DFT results

Q: What does transition-state theory on optB88-vdW//r2SCAN+rVV10 give for the reaction O-H* + HfCpCl3 → O-Hf(C5H5)Cl2* + HCl (HfCpCl3 = trichloro(cyclopentadienyl)hafnium) at a full inhibitor layer of butanethiol (bound by BuSH + OH* → C4H9S* + H2O; 3.3 per nm²), less one molecule per cell, on OH-terminated amorphous HfO2 (6.7 OH nm⁻²) (in-plane cell area 1.19 nm², pressure of the gas 10 Pa) (remark: not checked against measurements; one patch of a glass that a learned potential made; with estimated vibrations)?
A: The common logarithm of the net per-site reaction rate in s⁻¹ at 150 °C, competition from other reactions ignored is 3.5, the common logarithm of the net per-site reaction rate in s⁻¹ at 250 °C, competition from other reactions ignored is 4.1 and the common logarithm of the net per-site reaction rate in s⁻¹ at 350 °C, competition from other reactions ignored is 4.0.